When Ti₂Ba₂GeO₈ (space group No. 35) is calculated with DFT-r2SCAN, the volume per atom is 16 A^3/atom.